Calculated properties

AlAg₃Cu₂Co₂ [P4mm, tetragonal] by r2SCAN meta-GGA → calculated density 8.942 g/cc, mean nearest-neighbour (NN) spacing 2.567 Å, unit cell dimension a 2.802 Å, c-axis lattice parameter 14.08 Å, average distance from Cu to its 12 nearest neighbors 2.700 Å, average distance from Ag to its 12 nearest neighbors 2.755 Å
Na₂Ba₂SeSF₂ [Imma, orthorhombic] by HSE06 hybrid DFT → calculated density 4.148 g/cc, mean nearest-neighbour (NN) spacing 2.725 Å, unit cell dimension a 6.183 Å, unit-cell edge length b 6.183 Å, c-axis lattice parameter 19.67 Å, average distance from Se to its 4 nearest neighbors 2.864 Å
ordered AlAs₀.₁₂₅P₀.₃₇₅Sb₀.₅ [R3̄m, rhombohedral] by r2SCAN meta-GGA → calculated density 4.556 g/cc, mean nearest-neighbour (NN) spacing 2.636 Å, unit cell dimension a 7.457 Å, c-axis lattice parameter 19.77 Å, average distance from As to its 6 nearest neighbors 2.601 Å, average distance from P to its 6 nearest neighbors 2.553 Å
Nb₅HfB₄ [P4/m, tetragonal] by r2SCAN meta-GGA → calculated density 8.805 g/cc, mean nearest-neighbour (NN) spacing 2.225 Å, unit cell dimension a 6.250 Å, c-axis lattice parameter 3.313 Å, average distance from Nb to its 6 nearest neighbors 2.518 Å, average distance from Hf to its 6 nearest neighbors 2.660 Å
Co₃Si₄ [C2/m, monoclinic] by r2SCAN meta-GGA → calculated density 5.564 g/cc, mean nearest-neighbour (NN) spacing 2.289 Å, unit cell dimension a 10.80 Å, unit-cell edge length b 3.563 Å, c-axis lattice parameter 4.606 Å, β angle of the conventional unit cell 103.2 °
ordered Zr₁.₇₅Ti₀.₂₅Si [Amm2, orthorhombic] by r2SCAN meta-GGA → calculated density 5.838 g/cc, mean nearest-neighbour (NN) spacing 2.726 Å, unit cell dimension a 5.251 Å, unit-cell edge length b 9.261 Å, c-axis lattice parameter 9.345 Å, average distance from Zr to its 15 nearest neighbors 3.192 Å
Zn₃BeSe₂S₂ [Cmm2, orthorhombic] by HSE06 hybrid DFT → calculated density 4.452 g/cc, mean nearest-neighbour (NN) spacing 2.258 Å, unit cell dimension a 7.643 Å, unit-cell edge length b 7.694 Å, c-axis lattice parameter 5.420 Å, average distance from Se to its 4 nearest neighbors 2.392 Å
Al3BP4 [Cm] by r2SCAN meta-GGA → calculated density 2.470 g/cc, mean nearest-neighbour (NN) spacing 2.179 Å, unit cell dimension a 12.32 Å, unit-cell edge length b 3.684 Å, c-axis lattice parameter 6.478 Å, β angle of the conventional unit cell 99.39 °
AgFeO₄ [I4₁/a, tetragonal] by r2SCAN meta-GGA → calculated density 5.443 g/cc, mean nearest-neighbour (NN) spacing 1.754 Å, unit cell dimension a 4.842 Å, average distance from Fe to its 4 nearest neighbors 1.642 Å
Zr7NbNi [Fmm2] by r2SCAN meta-GGA → calculated density 6.996 g/cc, mean nearest-neighbour (NN) spacing 2.854 Å, unit cell dimension a 3.277 Å, unit-cell edge length b 14.76 Å, c-axis lattice parameter 15.51 Å, average distance from Zr to its 12 nearest neighbors 3.151 Å
ordered SrTa₀.₅Nb₀.₅O₃ [Fm3̄m, cubic] by r2SCAN meta-GGA → calculated density 6.864 g/cc, mean nearest-neighbour (NN) spacing 2.179 Å, unit cell dimension a 8.080 Å, average distance from Sr to its 12 nearest neighbors 2.857 Å
Mn3Cr5Co4Ge4 [P-43m] by DFT (PBEsol) (remark: doubtful) → calculated density 8.522 g/cc, mean nearest-neighbour (NN) spacing 2.464 Å, unit cell dimension a 5.701 Å, average distance from Cr to its 8 nearest neighbors 2.470 Å, average distance from Mn to its 8 nearest neighbors 2.466 Å
PdPt₂Ca₃Sr [R3m, rhombohedral] by r2SCAN meta-GGA → calculated density 6.689 g/cc, mean nearest-neighbour (NN) spacing 2.992 Å, unit cell dimension a 4.949 Å, c-axis lattice parameter 24.73 Å, average distance from Ca to its 5 nearest neighbors 3.031 Å, average distance from Sr to its 5 nearest neighbors 3.112 Å
Rb2Al2Se3S [Pm] by HSE06 hybrid DFT → calculated density 2.900 g/cc, mean nearest-neighbour (NN) spacing 2.612 Å, unit cell dimension a 7.387 Å, unit-cell edge length b 6.003 Å, c-axis lattice parameter 7.334 Å, β angle of the conventional unit cell 119.6 °
Cu₃Ca₂SrO₆ [C2/m, monoclinic] by r2SCAN meta-GGA → calculated density 5.170 g/cc, mean nearest-neighbour (NN) spacing 2.065 Å, unit cell dimension a 8.544 Å, unit-cell edge length b 5.459 Å, c-axis lattice parameter 6.338 Å, β angle of the conventional unit cell 99.13 °
Al₉Ni₅Co [R3, rhombohedral] by r2SCAN meta-GGA → calculated density 4.895 g/cc, mean nearest-neighbour (NN) spacing 2.413 Å, unit cell dimension a 6.922 Å, c-axis lattice parameter 14.60 Å, average distance from Co to its 11 nearest neighbors 2.512 Å, average distance from Ni to its 11 nearest neighbors 2.529 Å
ordered ZnSn₀.₅Ge₀.₅As₀.₅Sb₁.₅ [P1, triclinic] by r2SCAN meta-GGA → calculated density 5.566 g/cc, mean nearest-neighbour (NN) spacing 2.553 Å, unit cell dimension a 6.104 Å, unit-cell edge length b 6.115 Å, c-axis lattice parameter 7.452 Å, average distance from Sn to its 4 nearest neighbors 2.772 Å
AuAgPt₈ [P2/m, monoclinic] by r2SCAN meta-GGA → calculated density 19.82 g/cc, mean nearest-neighbour (NN) spacing 2.775 Å, unit cell dimension a 4.821 Å, unit-cell edge length b 2.775 Å, c-axis lattice parameter 11.79 Å, β angle of the conventional unit cell 97.94 °
Cd₃PbSe₂S₂ [Cm, monoclinic] by r2SCAN meta-GGA → calculated density 5.675 g/cc, mean nearest-neighbour (NN) spacing 2.595 Å, unit cell dimension a 15.37 Å, unit-cell edge length b 4.327 Å, c-axis lattice parameter 7.129 Å, β angle of the conventional unit cell 108.9 °
VNbCa₃O₈ [Cm, monoclinic] by r2SCAN meta-GGA → calculated density 3.594 g/cc, mean nearest-neighbour (NN) spacing 1.894 Å, unit cell dimension a 10.29 Å, unit-cell edge length b 5.687 Å, c-axis lattice parameter 6.778 Å, β angle of the conventional unit cell 114.0 °
Li2SiTeSe2 [Cmc21] by DFT (PBEsol) → calculated density 3.679 g/cc, mean nearest-neighbour (NN) spacing 2.384 Å, unit cell dimension a 12.11 Å, unit-cell edge length b 7.258 Å, c-axis lattice parameter 6.729 Å, average distance from Te to its 4 nearest neighbors 2.689 Å
InWO₄ [Pmmm, orthorhombic] by r2SCAN meta-GGA → calculated density 8.179 g/cc, mean nearest-neighbour (NN) spacing 1.966 Å, unit cell dimension a 3.074 Å, unit-cell edge length b 6.804 Å, c-axis lattice parameter 7.041 Å, average distance from In to its 6 nearest neighbors 2.160 Å
La4Pd3Rh [Cm] by r2SCAN meta-GGA → calculated density 8.103 g/cc, mean nearest-neighbour (NN) spacing 2.966 Å, unit cell dimension a 7.924 Å, unit-cell edge length b 9.157 Å, c-axis lattice parameter 5.898 Å, β angle of the conventional unit cell 110.6 °
Cm3CdO4 [Pm-3m] by DFT (PBEsol) (remark: not the ground state) → calculated density 12.84 g/cc, mean nearest-neighbour (NN) spacing 2.457 Å, unit cell dimension a 4.915 Å, average Cm–X distance (X = the 6 nearest atoms) 2.457 Å, average distance from Cd to its 6 nearest neighbors 2.457 Å
Cu₄MnZr [F4̄3m, cubic] by DFT (PBEsol) → calculated density 8.265 g/cc, mean nearest-neighbour (NN) spacing 2.555 Å, unit cell dimension a 6.852 Å, average distance from Cu to its 6 nearest neighbors 2.423 Å
Al₂Ag₂PtPdY₆Mg₆ [P6̄, hexagonal] by r2SCAN meta-GGA → calculated density 5.036 g/cc, mean nearest-neighbour (NN) spacing 2.859 Å, unit cell dimension a 7.888 Å, c-axis lattice parameter 7.652 Å, average distance from Pt to its 9 nearest neighbors 2.956 Å, average distance from Pd to its 9 nearest neighbors 2.976 Å
Mn₂CoS₄ [C2/m, monoclinic] by DFT (PBEsol) (remark: not the ground state) → calculated density 5.424 g/cc, mean nearest-neighbour (NN) spacing 2.224 Å, unit cell dimension a 11.27 Å, unit-cell edge length b 3.190 Å, c-axis lattice parameter 5.586 Å, β angle of the conventional unit cell 115.1 °
SnPdTe₄ [P2₁/c, monoclinic] by DFT (PBEsol) → calculated density 7.176 g/cc, mean nearest-neighbour (NN) spacing 2.774 Å, unit cell dimension a 7.257 Å, unit-cell edge length b 6.786 Å, c-axis lattice parameter 6.923 Å, β angle of the conventional unit cell 93.06 °
AlZr₂N [C2/m, monoclinic] by r2SCAN meta-GGA → calculated density 5.650 g/cc, mean nearest-neighbour (NN) spacing 2.447 Å, average distance from Al to its 12 nearest neighbors 3.113 Å
TiTaNi2AlSi3 [Pmm2] by r2SCAN meta-GGA → calculated density 7.064 g/cc, mean nearest-neighbour (NN) spacing 2.474 Å, unit cell dimension a 3.530 Å, unit-cell edge length b 3.649 Å, c-axis lattice parameter 8.348 Å, average distance from Al to its 12 nearest neighbors 2.784 Å
Ba4SrCa3Bi4 [I-42m] by r2SCAN meta-GGA → calculated density 5.459 g/cc, mean nearest-neighbour (NN) spacing 3.503 Å, unit cell dimension a 7.216 Å, c-axis lattice parameter 18.61 Å, average distance from Ca to its 8 nearest neighbors 3.504 Å, average distance from Sr to its 8 nearest neighbors 3.525 Å
Pt₅PdCo₄Fe₂ [Cm, monoclinic] by DFT (PBEsol) → calculated density 15.01 g/cc, mean nearest-neighbour (NN) spacing 2.502 Å, unit cell dimension a 25.80 Å, unit-cell edge length b 2.675 Å, c-axis lattice parameter 4.651 Å, β angle of the conventional unit cell 99.85 °